Calculated properties

Calculations on MgCaO2 (Pmmn) with r2SCAN meta-GGA yield an enthalpy of formation of -3.04 eV atom⁻¹.
Calculations on La3YPd4O10 (Pm) with DFT (PBEsol) yield an enthalpy of formation of -2.25 eV atom⁻¹.
With SevenNet-0 (machine-learned potential), we obtain for KHCl2 (R-3m) an enthalpy of formation of -1.29 eV atom⁻¹.
Calculations on Y2NS (P63/mmc) with r2SCAN meta-GGA yield an enthalpy of formation of -2.11 eV atom⁻¹.
With RPA@r²SCAN, we obtain for NaNCO (Cmcm) an enthalpy of formation of -0.24 eV atom⁻¹.
Calculations on CaPbF6 (R-3) with DFT (PBEsol) yield an enthalpy of formation of -2.57 eV atom⁻¹.
With r²SCAN+D3(BJ)-ATM, we obtain for ordered Ba0.25Sr0.75C2 (C2) (remark: doubtful: it includes the strain energy of another functional's geometry) an enthalpy of formation of -0.19 eV atom⁻¹.
With r²SCAN+D3(BJ), we obtain for ZrSn2S3Se3 (P3m1) an enthalpy of formation of -0.89 eV atom⁻¹.
With PET-OMat-S (machine-learned potential), we obtain for Ir3PtAl4 (Pmmm) an enthalpy of formation of -0.93 eV atom⁻¹.
With r2SCAN meta-GGA, we obtain for Ba2CdB2O6 (C2/m) an enthalpy of formation of -2.69 eV atom⁻¹.
Calculations on ordered Mg0.4Cd0.6Se0.4S0.6 (Cm) with PET-OMat-S (machine-learned potential) yield an enthalpy of formation of -0.92 eV atom⁻¹.
Calculations on Sr2SeTe (R3m) with r2SCAN meta-GGA yield an enthalpy of formation of -2.11 eV atom⁻¹.
Calculations on In3As2Sb (Pmn2_1) with r2SCAN meta-GGA yield an enthalpy of formation of -0.33 eV atom⁻¹.
Calculations on Ti3GeO8 (C2/m) with DFT-LDA (remark: doubtful: it includes the strain energy of another functional's geometry) yield an enthalpy of formation of -3.09 eV atom⁻¹.
With PET-OMat-S (machine-learned potential), we obtain for ordered BaZn0.5Cd0.5 (P4/mmm) an enthalpy of formation of -0.25 eV atom⁻¹.
With DFT-LDA, we obtain for Sc2CaSnO6 (R3) an enthalpy of formation of -3.29 eV atom⁻¹.
With PET-MAD-S 1.6 (machine-learned potential), we obtain for MgTaN2 (R-3m) an enthalpy of formation of -1.31 eV atom⁻¹.
With RPA@r²SCAN, we obtain for CoGe2 (I4/mcm) an enthalpy of formation of -0.03 eV atom⁻¹.
With HSE06 hybrid DFT, we obtain for SnTe2 (I4/mmm) (remark: doubtful: it includes the strain energy of another functional's geometry) an enthalpy of formation of -0.07 eV atom⁻¹.
With vdW-DF2, we obtain for NbZr2TiN4 (Pmm2) (remark: doubtful: it includes the strain energy of another functional's geometry) an enthalpy of formation of -1.64 eV atom⁻¹.
Calculations on ordered Cd0.25Hg0.5Zn0.25S (I-42m) with r2SCAN meta-GGA yield an enthalpy of formation of -0.56 eV atom⁻¹.
Calculations on LaPdHgGa2 (I-4m2) with SevenNet-l3i5 (machine-learned potential) yield an enthalpy of formation of -0.61 eV atom⁻¹.
With r2SCAN meta-GGA, we obtain for La4Pt2Cu5Ag (Fmm2) an enthalpy of formation of -0.51 eV atom⁻¹.
Calculations on ZrNbRu (I4mm) with DFT (PBEsol) yield an enthalpy of formation of -0.32 eV atom⁻¹.